When O on N's site next to Zr on Al's site in wurtzite AlN (P63mc) (charge +1, spin 1/2, about Cs symmetry, nucleus: Al with 4 N at 1.86 to 1.90 Å, 3.19 Å from the atom with the most spin, mean of 2 alike) is calculated with PBEsol on HSE06 geometries, the quadrupole coupling constant C<sub>Q</sub>(²⁷Al) is -2.75 MHz and the Voronoi atomic spin population ρ is 0.007 electrons.
We ran r²SCAN on HSE06 geometries on a complex of carbon on the aluminum site and zirconium on the aluminum site (CAl–ZrAl) in sapphire (alumina) (charge +1, spin 1/2, about C3 symmetry, nucleus: Al with 6 O at 1.77 to 2.21 Å, 3.0 Å from the atom with the most spin, mean of 3 alike) (remark: this charge is never the stable one; the sign means little, as η is near 1) and found that its quadrupole coupling constant C<sub>Q</sub>(²⁷Al) is -6.95 MHz.